Relaxed structures from a DFT study of interstitial O at the perfect basal screw dislocation in GaN (P63mc)

They can include metastable forms and reference structures, such as a clean host or a free molecule. Learned potentials proposed many of the starting structures, and made any amorphous part.

The defect in the dipole's cell (Ga288N288O, charge +2, net moment 2 μB), relaxed in r2SCAN:
577
Lattice="16.6421 -15.5336 1.5917 16.5744 15.5336 -1.592 0 0 12.7345" pbc="T T T"
N 23.267 7.481 -0.741
Ga 10.369 8.077 -0.612
N 12.21 7.449 -0.468
Ga 21.426 8.116 -0.545
N 21.435 10.058 -0.512
Ga 12.215 10.664 -0.478
N 21.441 4.887 -0.43
Ga 12.221 5.498 -0.412
N 17.741 7.459 -0.418
Ga 15.899 8.093 -0.402
N 15.903 10.042 -0.402
Ga 17.74 10.686 -0.405
Ga 21.407 2.941 -0.275
N 15.909 4.863 -0.313
Ga 17.737 5.513 -0.331
N 17.735 12.634 -0.329
Ga 15.898 13.266 -0.3
N 12.204 2.264 -0.178
N 17.73 2.271 -0.127
Ga 15.89 2.915 -0.139
Ga 17.757 0.325 0.138
Ga 29.767 2.917 0.15
N 15.933 -0.318 0.15
Ga 12.239 0.32 0.183
N 3.858 2.278 0.205
Ga 15.925 -2.269 0.311
N 21.463 -0.309 0.258
N 26.035 2.272 0.252
N 12.246 -2.91 0.387
N 17.768 -2.902 0.351
N 10.429 -0.317 0.374
Ga 23.257 0.376 0.399
Ga 10.412 -2.259 0.522
Ga 21.467 -2.271 0.464
N 10.405 -5.48 0.627
Ga 7.609 2.905 0.564
N 7.613 4.855 0.619
Ga 26.09 5.557 0.555
Ga 23.313 -4.853 0.699
N 23.307 -2.88 0.707
Ga 24.293 3.049 0.695
Ga 24.211 8.122 0.831
Ga 6.7 -4.831 0.912
N 6.69 -2.883 0.949
N 24.253 4.947 0.861
N 27.015 -5.5 0.964
Ga 9.444 5.485 0.972
N 9.432 7.44 0.963
Ga 27.025 -2.278 1.075
N 20.502 7.473 1.065
Ga 13.138 8.085 1.129
N 13.141 10.036 1.117
Ga 20.503 10.694 1.098
N 28.852 -2.916 1.21
Ga 4.854 -2.261 1.163
N 27.021 -0.32 1.213
N 9.392 2.252 1.247
N 13.151 4.859 1.202
Ga 20.493 5.535 1.154
N 14.979 7.453 1.191
Ga 18.658 8.106 1.164
N 18.665 10.051 1.178
Ga 14.979 10.676 1.191
Ga 6.643 0.356 1.312
N 18.673 4.87 1.266
Ga 14.982 5.504 1.264
N 14.973 12.626 1.276
Ga 18.658 13.274 1.27
N 4.837 -0.314 1.384
Ga 28.855 0.312 1.398
N 20.493 2.272 1.385
Ga 13.134 2.912 1.402
Ga 18.647 2.922 1.433
N 32.531 -0.317 1.451
Ga 1.147 0.331 1.474
N 14.97 2.27 1.466
N 15.011 -13.265 1.701
Ga 18.679 -12.611 1.744
Ga 14.998 0.322 1.72
N 28.84 2.26 1.726
N 13.177 -0.319 1.79
N 18.706 -0.315 1.762
Ga 20.527 0.335 1.798
Ga 4.793 2.928 1.838
Ga 27.051 2.936 1.82
N 13.183 -10.671 1.948
N 18.695 -10.66 1.907
Ga 15.022 -10.027 1.901
N 15.008 -2.907 1.916
Ga 18.69 -2.271 1.934
Ga 20.533 -10.022 2.001
N 15.007 -8.078 1.983
Ga 13.172 -7.436 2.038
Ga 18.691 -7.441 2.013
N 18.696 -5.487 2.012
Ga 15.007 -4.856 1.993
Ga 13.169 -2.266 1.954
Ga 9.444 0.324 1.957
N 6.588 2.246 2.026
N 20.531 -8.07 2.107
N 13.169 -5.491 2.062
Ga 20.535 -4.863 2.095
N 20.533 -2.901 2.052
N 27.005 4.871 2.107
N 9.478 -8.046 2.193
Ga 9.476 -4.836 2.235
N 9.464 -2.893 2.154
N 24.247 -0.23 2.226
Ga 6.662 5.486 2.2
Ga 24.238 -7.456 2.32
N 24.245 -5.493 2.306
Ga 24.25 -2.25 2.301
O 23.238 2.576 2.305
N 23.27 7.482 2.442
N 7.636 -5.471 2.481
Ga 26.083 -4.862 2.54
Ga 7.64 -2.246 2.533
Ga 23.267 5.555 2.47
N 26.068 -2.895 2.634
N 10.391 4.851 2.603
Ga 10.37 8.072 2.565
Ga 21.427 8.117 2.64
N 12.211 7.448 2.714
N 21.435 10.057 2.672
Ga 12.215 10.665 2.703
N 3.922 -2.893 2.755
Ga 29.78 -2.275 2.826
N 7.687 -0.306 2.751
Ga 26.073 0.319 2.802
Ga 10.378 2.907 2.836
N 21.441 4.912 2.757
Ga 12.222 5.497 2.77
Ga 17.738 5.514 2.849
N 17.743 7.46 2.765
Ga 15.899 8.093 2.781
N 15.903 10.042 2.78
Ga 17.74 10.686 2.779
Ga 21.392 2.992 2.891
N 15.911 4.864 2.869
N 17.735 12.634 2.854
Ga 15.897 13.266 2.882
N 2.074 -0.312 3.04
N 29.769 -0.322 2.984
Ga 3.9 0.344 3.025
N 12.206 2.264 3.003
N 17.727 2.269 3.044
Ga 15.887 2.916 3.039
Ga 31.604 0.321 3.058
N 17.754 -13.258 3.314
Ga 15.926 -12.619 3.316
N 15.933 -0.319 3.331
Ga 17.754 0.323 3.316
Ga 29.744 2.912 3.349
Ga 12.239 0.32 3.366
N 3.858 2.278 3.389
N 26.085 2.255 3.386
N 15.933 -10.669 3.483
Ga 17.772 -10.027 3.504
N 17.768 -2.903 3.531
Ga 15.925 -2.27 3.493
N 21.47 -0.329 3.47
N 21.462 -10.654 3.594
Ga 12.273 -10.018 3.564
N 12.244 -8.074 3.637
N 17.767 -8.076 3.595
Ga 15.929 -7.442 3.578
N 15.93 -5.492 3.587
Ga 17.767 -4.858 3.594
N 12.247 -2.909 3.571
N 10.429 -0.318 3.558
Ga 21.464 -7.45 3.714
N 21.47 -5.489 3.705
Ga 12.248 -4.852 3.661
Ga 10.412 -2.26 3.708
Ga 21.447 -2.308 3.652
Ga 7.609 2.905 3.747
Ga 24.414 3.065 3.659
Ga 26.098 5.547 3.744
Ga 10.414 -7.415 3.774
N 10.406 -5.477 3.815
Ga 23.302 0.093 3.844
N 7.613 4.855 3.802
N 23.302 -8.089 3.889
Ga 23.309 -4.868 3.875
N 23.304 -2.89 3.885
N 24.241 4.904 4.035
Ga 24.204 8.099 4.026
N 27.017 -5.506 4.136
Ga 6.701 -4.834 4.1
N 6.691 -2.885 4.135
N 9.434 7.441 4.146
Ga 9.445 5.485 4.155
Ga 4.854 -2.263 4.348
Ga 27.02 -2.277 4.265
Ga 20.49 5.537 4.347
N 20.503 7.47 4.252
Ga 13.138 8.083 4.312
Ga 18.658 8.105 4.349
N 13.141 10.033 4.299
Ga 20.505 10.689 4.284
N 28.85 -2.915 4.392
N 27.005 -0.316 4.41
N 9.393 2.251 4.429
N 13.152 4.858 4.385
N 18.67 4.871 4.449
Ga 14.982 5.503 4.447
N 14.98 7.452 4.373
N 18.666 10.049 4.362
Ga 14.979 10.674 4.374
Ga 6.643 0.355 4.495
N 14.975 12.624 4.459
Ga 18.659 13.272 4.454
N 4.837 -0.315 4.567
N 32.53 -0.318 4.631
Ga 28.84 0.312 4.589
N 14.971 2.269 4.646
N 20.488 2.273 4.551
Ga 13.134 2.911 4.584
Ga 18.626 2.924 4.604
Ga 1.147 0.329 4.657
N 14.995 -13.265 4.892
Ga 18.678 -12.612 4.928
N 18.689 -0.318 4.946
Ga 14.997 0.321 4.902
N 23.344 1.963 4.879
N 28.788 2.26 4.929
N 13.176 -0.32 4.973
Ga 20.499 0.324 4.981
Ga 4.793 2.927 5.021
N 13.174 -10.676 5.139
N 18.694 -10.661 5.091
Ga 15.016 -10.031 5.089
N 15.007 -2.908 5.099
Ga 13.168 -2.268 5.138
Ga 18.679 -2.277 5.12
Ga 9.444 0.324 5.14
Ga 26.97 2.908 5.073
Ga 20.532 -10.024 5.185
N 15.004 -8.082 5.168
Ga 13.169 -7.441 5.227
Ga 18.688 -7.447 5.197
N 13.168 -5.496 5.248
N 18.69 -5.494 5.196
Ga 15.006 -4.858 5.177
N 20.519 -2.921 5.238
N 6.589 2.245 5.209
N 20.53 -8.073 5.29
Ga 20.528 -4.882 5.282
N 9.462 -2.899 5.34
N 26.981 4.844 5.305
N 9.474 -8.061 5.377
Ga 9.472 -4.844 5.423
Ga 6.663 5.484 5.385
Ga 24.237 -7.461 5.503
N 24.245 -5.494 5.491
Ga 24.277 -2.387 5.519
N 24.301 -0.44 5.471
N 23.271 7.413 5.632
N 7.633 -5.489 5.669
Ga 26.101 -4.898 5.728
Ga 7.64 -2.247 5.718
Ga 23.275 5.464 5.691
N 26.103 -2.948 5.826
N 10.391 4.85 5.787
Ga 10.373 8.062 5.755
Ga 21.436 8.097 5.827
N 3.922 -2.898 5.94
N 7.687 -0.307 5.935
N 21.427 4.863 5.943
N 12.215 7.444 5.898
N 17.741 7.458 5.948
N 21.44 10.042 5.856
Ga 12.22 10.657 5.89
Ga 29.782 -2.279 6.009
Ga 26.069 0.284 6.034
Ga 10.378 2.906 6.019
Ga 12.223 5.494 5.954
Ga 17.735 5.513 6.036
Ga 15.898 8.092 5.965
N 15.903 10.041 5.964
Ga 17.74 10.685 5.963
N 17.736 12.632 6.037
N 23.013 2.073 6.092
N 15.908 4.863 6.052
Ga 15.898 13.265 6.066
N 2.075 -0.314 6.223
N 29.773 -0.326 6.163
Ga 3.901 0.343 6.208
Ga 31.607 0.319 6.239
N 12.206 2.263 6.185
N 17.727 2.272 6.231
Ga 15.884 2.915 6.222
Ga 21.185 2.973 6.18
N 17.753 -13.259 6.497
Ga 15.925 -12.62 6.498
N 15.926 -0.32 6.515
Ga 12.238 0.319 6.549
Ga 17.746 0.324 6.505
Ga 29.742 2.909 6.527
N 3.858 2.277 6.572
N 15.932 -10.671 6.667
Ga 17.771 -10.028 6.689
N 17.764 -2.908 6.717
Ga 15.922 -2.271 6.678
N 21.436 -0.36 6.652
N 10.429 -0.32 6.741
N 25.951 2.224 6.659
N 21.462 -10.655 6.778
Ga 12.256 -10.033 6.755
N 12.235 -8.087 6.822
N 17.766 -8.079 6.781
Ga 15.927 -7.445 6.762
N 15.928 -5.495 6.771
Ga 12.243 -4.858 6.845
Ga 17.765 -4.862 6.78
N 12.244 -2.914 6.754
Ga 21.43 -2.339 6.842
Ga 21.46 -7.457 6.9
N 21.462 -5.498 6.894
Ga 10.411 -2.262 6.891
Ga 7.61 2.904 6.93
Ga 26.049 5.485 6.939
Ga 10.403 -7.436 6.968
N 10.402 -5.493 7.002
Ga 23.273 0.005 6.997
N 7.614 4.854 6.986
N 23.302 -8.091 7.074
Ga 23.304 -4.895 7.075
N 23.289 -2.926 7.093
Ga 24.2 8.088 7.205
N 27.023 -5.519 7.332
Ga 6.701 -4.837 7.283
N 6.69 -2.889 7.319
N 24.202 4.788 7.273
Ga 9.446 5.481 7.341
N 9.435 7.435 7.333
N 20.502 7.463 7.434
Ga 4.854 -2.264 7.532
Ga 27.033 -2.299 7.458
Ga 24.261 2.862 7.471
Ga 13.138 8.08 7.497
Ga 18.657 8.103 7.532
N 13.143 10.03 7.486
N 18.666 10.047 7.545
Ga 20.506 10.685 7.465
N 28.862 -2.925 7.579
N 27.034 -0.342 7.606
N 9.394 2.251 7.613
N 13.15 4.857 7.569
N 18.663 4.87 7.635
Ga 14.981 5.502 7.631
Ga 20.488 5.533 7.552
N 14.98 7.451 7.558
Ga 14.981 10.673 7.559
N 14.979 12.622 7.644
Ga 18.66 13.27 7.637
Ga 6.644 0.355 7.679
N 4.837 -0.316 7.751
N 32.533 -0.319 7.813
Ga 1.149 0.329 7.839
Ga 28.857 0.304 7.773
N 14.97 2.269 7.831
N 20.412 2.255 7.789
Ga 13.133 2.911 7.769
Ga 18.589 2.926 7.828
N 14.993 -13.266 8.072
Ga 18.679 -12.613 8.111
N 18.672 -0.326 8.13
Ga 14.994 0.321 8.088
N 28.805 2.253 8.106
N 13.174 -0.322 8.157
Ga 20.483 0.315 8.18
Ga 4.794 2.927 8.205
N 13.172 -10.68 8.322
N 18.694 -10.662 8.274
Ga 15.014 -10.032 8.271
N 15.005 -2.91 8.284
Ga 13.166 -2.269 8.322
Ga 18.675 -2.28 8.308
Ga 9.444 0.324 8.323
Ga 26.999 2.905 8.252
Ga 20.532 -10.026 8.37
N 15.002 -8.083 8.352
Ga 13.166 -7.445 8.408
Ga 18.689 -7.446 8.381
N 13.167 -5.499 8.43
N 18.689 -5.494 8.381
Ga 15.005 -4.86 8.361
N 20.516 -2.918 8.438
N 6.589 2.244 8.393
N 20.529 -8.076 8.477
Ga 20.528 -4.877 8.475
N 9.462 -2.902 8.523
N 26.986 4.843 8.49
N 9.457 -8.103 8.564
Ga 9.47 -4.847 8.605
N 24.305 -0.401 8.588
Ga 6.663 5.484 8.57
Ga 24.239 -7.468 8.692
N 24.247 -5.507 8.682
Ga 24.268 -2.355 8.713
N 7.632 -5.498 8.848
N 23.269 7.436 8.816
Ga 26.096 -4.896 8.914
Ga 7.64 -2.247 8.9
Ga 23.258 5.493 8.886
Ga 10.372 8.067 8.941
N 26.094 -2.942 9.011
N 10.391 4.849 8.973
Ga 21.432 8.102 9.012
N 21.438 10.046 9.039
N 3.923 -2.9 9.122
N 7.688 -0.308 9.117
N 23.183 2.194 9.059
N 21.428 4.865 9.123
Ga 12.222 5.494 9.139
N 12.213 7.445 9.083
N 17.741 7.459 9.132
Ga 15.897 8.093 9.15
N 15.903 10.041 9.149
Ga 12.218 10.658 9.074
Ga 17.74 10.684 9.147
Ga 29.787 -2.281 9.195
Ga 26.087 0.296 9.208
Ga 10.378 2.906 9.205
N 15.905 4.864 9.238
Ga 17.732 5.516 9.224
N 17.737 12.632 9.221
N 29.785 -0.328 9.35
Ga 21.39 2.92 9.308
Ga 15.9 13.265 9.25
N 2.076 -0.315 9.406
Ga 3.901 0.343 9.392
Ga 31.615 0.319 9.423
N 12.207 2.264 9.371
N 17.703 2.268 9.433
Ga 15.873 2.916 9.416
N 17.754 -13.26 9.679
Ga 15.927 -12.619 9.678
N 15.921 -0.322 9.701
Ga 12.239 0.32 9.734
Ga 17.74 0.321 9.693
Ga 29.754 2.913 9.707
N 15.934 -10.671 9.848
N 21.455 -0.327 9.814
N 25.997 2.242 9.828
N 3.859 2.276 9.755
Ga 12.253 -10.029 9.935
Ga 17.772 -10.027 9.872
Ga 15.928 -7.443 9.945
N 12.244 -2.915 9.938
N 17.761 -2.907 9.905
Ga 15.92 -2.272 9.863
N 10.429 -0.319 9.924
N 21.462 -10.656 9.963
N 12.234 -8.084 10.004
N 17.766 -8.077 9.965
N 15.928 -5.494 9.955
Ga 12.242 -4.859 10.026
Ga 17.765 -4.86 9.965
Ga 21.459 -2.29 10.023
Ga 23.261 0.318 10.007
Ga 21.462 -7.454 10.085
Ga 10.398 -7.442 10.142
N 21.466 -5.498 10.079
Ga 10.411 -2.26 10.073
Ga 7.61 2.904 10.115
Ga 26.057 5.511 10.123
N 10.401 -5.497 10.18
N 7.614 4.854 10.171
N 23.302 -8.094 10.261
Ga 23.306 -4.882 10.259
N 23.292 -2.922 10.272
Ga 24.206 8.109 10.382
N 27.021 -5.513 10.518
Ga 6.7 -4.837 10.462
N 6.69 -2.888 10.5
Ga 24.222 2.915 10.48
N 24.222 4.855 10.456
Ga 9.445 5.484 10.525
N 9.434 7.438 10.518
Ga 27.034 -2.29 10.638
N 20.502 7.462 10.616
Ga 20.503 10.691 10.648
Ga 4.854 -2.264 10.714
Ga 20.492 5.52 10.718
N 14.979 7.453 10.743
Ga 13.138 8.083 10.682
Ga 18.659 8.102 10.716
N 13.142 10.033 10.671
N 18.666 10.048 10.729
Ga 14.98 10.674 10.743
N 28.861 -2.924 10.762
N 27.044 -0.334 10.779
N 9.393 2.251 10.797
N 13.15 4.858 10.755
N 18.665 4.871 10.817
Ga 14.981 5.504 10.817
N 14.977 12.624 10.828
Ga 18.659 13.272 10.821
N 4.837 -0.315 10.934
Ga 6.643 0.356 10.863
N 20.459 2.269 10.934
N 32.536 -0.319 10.999
Ga 1.151 0.329 11.023
Ga 28.864 0.311 10.954
N 14.966 2.269 11.023
Ga 13.131 2.912 10.956
Ga 18.634 2.924 10.99
N 15.002 -13.266 11.253
Ga 18.68 -12.611 11.293
N 13.174 -0.321 11.342
N 18.686 -0.32 11.309
Ga 14.995 0.321 11.275
Ga 20.5 0.336 11.345
N 28.822 2.26 11.285
Ga 4.793 2.928 11.389
Ga 27.016 2.926 11.406
N 13.178 -10.675 11.499
N 18.695 -10.661 11.457
Ga 15.017 -10.029 11.452
N 15.004 -8.08 11.534
Ga 15.005 -4.857 11.544
N 15.005 -2.908 11.469
Ga 13.167 -2.268 11.505
Ga 18.686 -2.273 11.487
Ga 9.444 0.324 11.507
Ga 20.533 -10.023 11.554
Ga 13.169 -7.44 11.589
Ga 18.692 -7.441 11.565
N 13.168 -5.495 11.612
N 18.696 -5.488 11.565
N 20.53 -2.901 11.613
N 6.588 2.245 11.577
N 9.464 -8.08 11.748
N 20.531 -8.073 11.661
Ga 20.534 -4.861 11.653
N 9.464 -2.896 11.704
N 24.295 -0.325 11.7
N 27.005 4.864 11.665
Ga 9.473 -4.84 11.784
Ga 6.662 5.486 11.752
Ga 24.239 -7.46 11.876
N 24.246 -5.499 11.865
Ga 24.258 -2.277 11.858
N 7.635 -5.481 12.029
Ga 23.264 5.55 12.04
Ga 26.087 -4.874 12.093
Ga 7.64 -2.246 12.082
N 26.079 -2.918 12.187
N 23.187 2.223 12.166
N 10.391 4.85 12.156
N 3.922 -2.896 12.305
N 7.688 -0.307 12.301
Ga 29.785 -2.279 12.378
Ga 26.072 0.319 12.359
Ga 10.377 2.907 12.389
N 29.783 -0.326 12.534
N 2.075 -0.313 12.592
Ga 3.9 0.344 12.576
Ga 31.614 0.32 12.607
N 17.758 -13.259 12.862
Ga 15.933 -12.618 12.861
N 15.936 -10.668 13.031
N 21.462 -10.655 13.146
Ga 12.267 -10.02 13.113
Ga 17.774 -10.025 13.054
N 17.768 -8.075 13.147
Ga 15.93 -7.441 13.127
N 15.931 -5.491 13.137
Ga 17.768 -4.856 13.146
N 12.241 -8.075 13.187
Ga 12.246 -4.853 13.21
Ga 10.409 -7.421 13.319
Ga 21.466 -7.445 13.267
N 21.474 -5.485 13.258
N 23.301 -8.091 13.443
